{"formula": "monoclinic La2TbTiO6", "sg": "P2_1/m", "xc": "r²SCAN+U", "crystal density [g/cc]": 6.81, "E_hull (compound itself excluded from the hull) [meV per atom]": 53}
{"formula": "rhombohedral Ba3Mo2O9", "sg": "R-3c", "xc": "HSE06", "calculated min. direct gap [eV]": 4.27}
{"formula": "monoclinic YAlAs2", "sg": "P2_1/c", "xc": "r²SCAN+rVV10", "crystal density [g/cc]": 4.62, "E_hull (compound itself excluded from the hull) [meV per atom]": 243, "E_coh [eV/atom]": 4.53}
{"formula": "trigonal K3Ni3Ta3SiO17", "sg": "P3m1", "xc": "r²SCAN", "total magnetic moment per atom [Bohr magnetons per atom]": 0.00}
{"formula": "hexagonal TiMnGe", "sg": "P-62m", "case": "double counting: fixed, kelvin: 600", "xc": "PBEsol+DMFT at 600 K with a fixed double counting", "relative DMFT spectral weight of the magnetic ions at the poorer gap edge (taken as 0 for no gap or a gap set by a wide band) [%]": 0.00}
{"formula": "orthorhombic SrTi3O4", "sg": "Cmcm", "xc": "r²SCAN+U", "total magnetic moment per atom [Bohr magnetons per atom]": 0.00}
{"formula": "triclinic BaRh2SiS6", "sg": "P-1", "xc": "r²SCAN", "calculated bandgap [eV]": 0.78}
{"formula": "alpha-PbO2-type manganese(II) fluoride (110) surface", "xc": "r²SCAN+U", "surface energy [J m-2]": 0.60}
{"formula": "monoclinic CrNiSi2", "sg": "P2_1", "xc": "r²SCAN", "crystal density [g/cc]": 5.91, "E_hull (compound itself excluded from the hull) [meV per atom]": 127, "E_coh [eV/atom]": 4.62, "density of states at the Fermi level [per eV per atom]": 0.48}
{"formula": "cubic Ce3HfO8", "sg": "Pm-3m", "xc": "HSE06", "calculated min. direct gap [eV]": 3.57}
{"formula": "monoclinic CuMgGe3N5", "sg": "P2_1", "xc": "r²SCAN", "formation energy [eV/atom]": -0.30}
{"formula": "tetragonal BaMoSe4", "sg": "I4_1/a", "xc": "r²SCAN", "V/N [Å³/atom]": 32.5}
{"formula": "rhombohedral SrNi(SeO4)2 (10-14) surface", "sg": "R-3", "xc": "r²SCAN+U", "surface energy [J m-2]": 0.34}
{"formula": "tetragonal Fe3Ge (114) surface", "sg": "I4/mmm", "xc": "r²SCAN+rVV10", "surface energy [J m-2]": 2.16}
{"formula": "monoclinic BeMnF6", "sg": "Cc", "xc": "r²SCAN", "formation energy [eV/atom]": -2.91}
{"formula": "Ti7Mn2Cu3O2", "sg": "Imma", "xc": "r²SCAN", "V/N [Å³/atom]": 13.0}
{"formula": "orthorhombic Cu5ScO4", "sg": "Pmma", "xc": "r²SCAN", "crystal density [g/cc]": 5.33, "E_hull (compound itself excluded from the hull) [meV per atom]": 76, "E_coh [eV/atom]": 4.76}
{"formula": "GdBiO3", "sg": "R-3", "xc": "r²SCAN", "E(lowest collinear) − E(spin spiral) [meV per magnetic atom]": 0.0, "angular deviation δθ from collinearity for the nearest twisted spin pair in the magnetic spiral [deg]": 0.00, "magnitude of the spin-spiral wave vector q [° per nm]": 0}
{"formula": "rhombohedral K2Na2Tc2O3(PO4)2", "sg": "R32", "xc": "HSE06", "total magnetic moment per atom [Bohr magnetons per atom]": 0.00}
{"formula": "WFe5B2", "sg": "I4/mcm", "case": "(102) surface", "xc": "r²SCAN", "surface energy [J m-2]": 2.06}
{"formula": "orthorhombic ZnRh2O5", "sg": "Pmn2_1", "xc": "r²SCAN", "calculated bandgap [eV]": 0.00}
{"formula": "monoclinic Sr2MgAlN3", "sg": "P2_1/c", "xc": "r²SCAN", "crystal density [g/cc]": 3.99, "E_hull (compound itself excluded from the hull) [meV per atom]": 45, "E_coh [eV/atom]": 4.37}
{"formula": "monoclinic NiHf2N3", "sg": "C2/m", "xc": "r²SCAN", "V/N [Å³/atom]": 12.7}
{"formula": "orthorhombic ordered MgSe0.6S0.4", "sg": "Immm", "xc": "r²SCAN+rVV10", "total magnetic moment per atom [Bohr magnetons per atom]": 0.00}
{"formula": "monoclinic ZnScNb2N5", "sg": "C2/m", "xc": "r²SCAN", "total magnetic moment per atom [Bohr magnetons per atom]": 0.00}
{"formula": "monoclinic Y2NiO5", "sg": "C2/m", "xc": "r²SCAN+U", "V/N [Å³/atom]": 12.4}
{"formula": "orthorhombic CaAu", "sg": "Cmcm", "xc": "r²SCAN", "elastic shear modulus [GPa]": 20, "modulus of elasticity [GPa]": 53}
{"formula": "triclinic MgCoSb6", "sg": "P-1", "xc": "r²SCAN+rVV10", "formation energy [eV/atom]": -0.09}
{"formula": "antiperovskite manganese copper nitride", "xc": "r²SCAN, by a search for non-collinear orders", "total magnetization from a noncollinear calculation [μB per formula unit]": 6.29}
{"formula": "monoclinic CuAlCrO4", "sg": "C2/c", "xc": "r²SCAN+U", "elastic shear modulus [GPa]": 88, "modulus of elasticity [GPa]": 229}
{"formula": "orthorhombic Pd2SnRuTe6", "sg": "Pnma", "xc": "r²SCAN+rVV10", "total magnetic moment per atom [Bohr magnetons per atom]": 0.00}
{"formula": "hexagonal Mo3GaC2", "sg": "P-6m2", "xc": "r²SCAN", "formation energy [eV/atom]": -0.09}